| crystal | symmetry | theory | remark | directionally averaged hole effective mass (harmonic mean) [m_0] |
|---|---|---|---|---|
| TaAlBa2O6 | P4/mmm | PBE | doubtful | 1.382 |
| BiCuO2 | Immm | r2SCAN | - | 1.381 |
| Al2SiO5 | Pnnm | PW91 | - | 2.966 |
| TiAl2SrO6 | P4/mmm | r2SCAN | - | 0.666 |